amorphous In-Zn mixed oxide with a molar In-to-Zn ratio of 1:2, Zn atom (bonded to 4 O; 2.76 Å from the defect) at an O vacancy holding one H (charge +1; as H on metal; the missing O was bonded to 1 In and 3 Zn; nearest metals Zn at 1.7 Å, Zn at 2.0 Å, Zn at 2.3 Å, In at 2.8 Å and In at 3.1 Å) / DFT-r2SCAN (remark: such values missed their lab check; a learned potential made the glass; includes a lasting rearrangement of the glass; the sign means little, as η is near 1) / ⁶⁷Zn quadrupole coupling constant (C_Q) -12.8 MHz / asymmetry parameter η of the electric field gradient tensor 0.98
pristine Mo(110) slab, band of the symmetric Mo-Si stretch of SiH bonded to four Mo (one mode per cell) at the reacting site after the step SiH2* → SiH* + H* (earlier: SiH4 dissociates at its bond to H, then the fragment gives H to the face), in-plane cell area of 1.1 nm² / rev-vdW-DF2 (remark: not checked against measurements; the product may have lower forms) / infrared band strength per cell for out-of-plane polarisation 0.7 km/mol